r2SCAN+rVV10 predicts that SiNF (space group Pmn21) has a F_vib including zero-point energy at 50 K of 100 meV per atom, a F_vib including zero-point energy at 100 K of 99 meV per atom, a F_vib including zero-point energy at 200 K of 93 meV per atom, a F_vib including zero-point energy at 298 K of 82 meV per atom, a F_vib including zero-point energy at 600 K of 17 meV per atom and a F_vib including zero-point energy at 1000 K of -118 meV per atom. r2SCAN gives beryllium phosphorus nitride (space group R-3) a F_vib including zero-point energy at 50 K of 122 meV per atom, a F_vib including zero-point energy at 100 K of 122 meV per atom, a F_vib including zero-point energy at 200 K of 120 meV per atom, a F_vib including zero-point energy at 298 K of 114 meV per atom, a F_vib including zero-point energy at 600 K of 71 meV per atom and a F_vib including zero-point energy at 1000 K of -33 meV per atom. r2SCAN+rVV10 predicts that Tl6SCl4 (space group P4/mnc) has a F_vib including zero-point energy at 50 K of 12 meV per atom, a F_vib including zero-point energy at 100 K of 1 meV per atom, a F_vib including zero-point energy at 200 K of -37 meV per atom, a F_vib including zero-point energy at 298 K of -87 meV per atom, a F_vib including zero-point energy at 600 K of -285 meV per atom and a F_vib including zero-point energy at 1000 K of -608 meV per atom. r2SCAN+U predicts that Ti2VO6 (space group Pnnm) has a F_vib including zero-point energy at 50 K of 74 meV per atom, a F_vib including zero-point energy at 100 K of 73 meV per atom, a F_vib including zero-point energy at 200 K of 66 meV per atom, a F_vib including zero-point energy at 298 K of 53 meV per atom, a F_vib including zero-point energy at 600 K of -21 meV per atom and a F_vib including zero-point energy at 1000 K of -175 meV per atom. r2SCAN+rVV10 predicts that Ba6AsP3 (space group R3) has a F_vib including zero-point energy at 50 K of 19 meV per atom, a F_vib including zero-point energy at 100 K of 11 meV per atom, a F_vib including zero-point energy at 200 K of -19 meV per atom, a F_vib including zero-point energy at 298 K of -61 meV per atom, a F_vib including zero-point energy at 600 K of -232 meV per atom and a F_vib including zero-point energy at 1000 K of -520 meV per atom. r2SCAN predicts that Zn2VN3 (space group Cmc21) has a F_vib including zero-point energy at 50 K of 72 meV per atom, a F_vib including zero-point energy at 100 K of 70 meV per atom, a F_vib including zero-point energy at 200 K of 61 meV per atom, a F_vib including zero-point energy at 298 K of 46 meV per atom, a F_vib including zero-point energy at 600 K of -37 meV per atom and a F_vib including zero-point energy at 1000 K of -202 meV per atom. r2SCAN+U predicts that MnCrO3 (space group P-1) has a F_vib including zero-point energy at 50 K of 74 meV per atom, a F_vib including zero-point energy at 100 K of 73 meV per atom, a F_vib including zero-point energy at 200 K of 67 meV per atom, a F_vib including zero-point energy at 298 K of 55 meV per atom, a F_vib including zero-point energy at 600 K of -17 meV per atom and a F_vib including zero-point energy at 1000 K of -168 meV per atom. r2SCAN predicts that K2PdC2 (space group P-3m1) has a F_vib including zero-point energy at 50 K of 57 meV per atom, a F_vib including zero-point energy at 100 K of 52 meV per atom, a F_vib including zero-point energy at 200 K of 33 meV per atom, a F_vib including zero-point energy at 298 K of 4 meV per atom, a F_vib including zero-point energy at 600 K of -123 meV per atom and a F_vib including zero-point energy at 1000 K of -347 meV per atom. r2SCAN predicts that Sr4RhNbO8 (space group Cmmm) has a F_vib including zero-point energy at 50 K of 56 meV per atom, a F_vib including zero-point energy at 100 K of 54 meV per atom, a F_vib including zero-point energy at 200 K of 42 meV per atom, a F_vib including zero-point energy at 298 K of 21 meV per atom, a F_vib including zero-point energy at 600 K of -80 meV per atom and a F_vib including zero-point energy at 1000 K of -270 meV per atom. r2SCAN+U gives Sr2FeScO5 (space group Cmc21) a F_vib including zero-point energy at 50 K of 57 meV per atom, a F_vib including zero-point energy at 100 K of 55 meV per atom, a F_vib including zero-point energy at 200 K of 45 meV per atom, a F_vib including zero-point energy at 298 K of 27 meV per atom, a F_vib including zero-point energy at 600 K of -67 meV per atom and a F_vib including zero-point energy at 1000 K of -248 meV per atom. r2SCAN gives ruthenium monophosphide (space group Pnma) a F_vib including zero-point energy at 50 K of 46 meV per atom, a F_vib including zero-point energy at 100 K of 44 meV per atom, a F_vib including zero-point energy at 200 K of 31 meV per atom, a F_vib including zero-point energy at 298 K of 9 meV per atom, a F_vib including zero-point energy at 600 K of -100 meV per atom and a F_vib including zero-point energy at 1000 K of -301 meV per atom. r2SCAN predicts that Cu2In2O5 (space group Pna21) has a F_vib including zero-point energy at 50 K of 60 meV per atom, a F_vib including zero-point energy at 100 K of 59 meV per atom, a F_vib including zero-point energy at 200 K of 49 meV per atom, a F_vib including zero-point energy at 298 K of 31 meV per atom, a F_vib including zero-point energy at 600 K of -60 meV per atom and a F_vib including zero-point energy at 1000 K of -238 meV per atom. r2SCAN predicts that YCuOTe (space group P4/nmm) has a F_vib including zero-point energy at 50 K of 35 meV per atom, a F_vib including zero-point energy at 100 K of 30 meV per atom, a F_vib including zero-point energy at 200 K of 10 meV per atom, a F_vib including zero-point energy at 298 K of -21 meV per atom, a F_vib including zero-point energy at 600 K of -158 meV per atom and a F_vib including zero-point energy at 1000 K of -397 meV per atom. r2SCAN gives YSc2N3 (space group Immm) a F_vib including zero-point energy at 50 K of 63 meV per atom, a F_vib including zero-point energy at 100 K of 63 meV per atom, a F_vib including zero-point energy at 200 K of 55 meV per atom, a F_vib including zero-point energy at 298 K of 41 meV per atom, a F_vib including zero-point energy at 600 K of -42 meV per atom and a F_vib including zero-point energy at 1000 K of -207 meV per atom. r2SCAN+rVV10 predicts that Ba2OTe (space group Cmcm) has a F_vib including zero-point energy at 50 K of 23 meV per atom, a F_vib including zero-point energy at 100 K of 16 meV per atom, a F_vib including zero-point energy at 200 K of -12 meV per atom, a F_vib including zero-point energy at 298 K of -51 meV per atom, a F_vib including zero-point energy at 600 K of -214 meV per atom and a F_vib including zero-point energy at 1000 K of -490 meV per atom. r2SCAN gives GeB4O7 (space group Pmn21) a F_vib including zero-point energy at 50 K of 120 meV per atom, a F_vib including zero-point energy at 100 K of 119 meV per atom, a F_vib including zero-point energy at 200 K of 116 meV per atom, a F_vib including zero-point energy at 298 K of 108 meV per atom, a F_vib including zero-point energy at 600 K of 59 meV per atom and a F_vib including zero-point energy at 1000 K of -53 meV per atom. r2SCAN gives Al10Ge2O19 (space group Cmc21) a F_vib including zero-point energy at 50 K of 90 meV per atom, a F_vib including zero-point energy at 100 K of 89 meV per atom, a F_vib including zero-point energy at 200 K of 84 meV per atom, a F_vib including zero-point energy at 298 K of 74 meV per atom, a F_vib including zero-point energy at 600 K of 10 meV per atom and a F_vib including zero-point energy at 1000 K of -126 meV per atom. r2SCAN+U gives Ba3Fe3NbSi2O14 (space group P321) a F_vib including zero-point energy at 50 K of 69 meV per atom, a F_vib including zero-point energy at 100 K of 67 meV per atom, a F_vib including zero-point energy at 200 K of 56 meV per atom, a F_vib including zero-point energy at 298 K of 38 meV per atom, a F_vib including zero-point energy at 600 K of -54 meV per atom and a F_vib including zero-point energy at 1000 K of -231 meV per atom. r2SCAN predicts that Ag2ScInS4 (space group I-4) has a F_vib including zero-point energy at 50 K of 32 meV per atom, a F_vib including zero-point energy at 100 K of 26 meV per atom, a F_vib including zero-point energy at 200 K of 2 meV per atom, a F_vib including zero-point energy at 298 K of -31 meV per atom, a F_vib including zero-point energy at 600 K of -177 meV per atom and a F_vib including zero-point energy at 1000 K of -428 meV per atom. r2SCAN gives In2SnSiP4 (space group Fmm2) a F_vib including zero-point energy at 50 K of 40 meV per atom, a F_vib including zero-point energy at 100 K of 36 meV per atom, a F_vib including zero-point energy at 200 K of 19 meV per atom, a F_vib including zero-point energy at 298 K of -8 meV per atom, a F_vib including zero-point energy at 600 K of -133 meV per atom and a F_vib including zero-point energy at 1000 K of -356 meV per atom. r2SCAN+rVV10 gives potassium tetraselenoantimonate (space group R3c) a F_vib including zero-point energy at 50 K of 21 meV per atom, a F_vib including zero-point energy at 100 K of 13 meV per atom, a F_vib including zero-point energy at 200 K of -15 meV per atom, a F_vib including zero-point energy at 298 K of -54 meV per atom, a F_vib including zero-point energy at 600 K of -220 meV per atom and a F_vib including zero-point energy at 1000 K of -500 meV per atom. r2SCAN gives pyrochlore Nd2Pt2O7 a F_vib including zero-point energy at 50 K of 66 meV per atom, a F_vib including zero-point energy at 100 K of 64 meV per atom, a F_vib including zero-point energy at 200 K of 55 meV per atom, a F_vib including zero-point energy at 298 K of 38 meV per atom, a F_vib including zero-point energy at 600 K of -50 meV per atom and a F_vib including zero-point energy at 1000 K of -221 meV per atom. r2SCAN gives MgSnTeO6 (space group P-31c) a F_vib including zero-point energy at 50 K of 77 meV per atom, a F_vib including zero-point energy at 100 K of 76 meV per atom, a F_vib including zero-point energy at 200 K of 70 meV per atom, a F_vib including zero-point energy at 298 K of 58 meV per atom, a F_vib including zero-point energy at 600 K of -15 meV per atom and a F_vib including zero-point energy at 1000 K of -164 meV per atom. r2SCAN predicts that AGGS (space group I-4) has a F_vib including zero-point energy at 50 K of 39 meV per atom, a F_vib including zero-point energy at 100 K of 35 meV per atom, a F_vib including zero-point energy at 200 K of 16 meV per atom, a F_vib including zero-point energy at 298 K of -11 meV per atom, a F_vib including zero-point energy at 600 K of -138 meV per atom and a F_vib including zero-point energy at 1000 K of -365 meV per atom.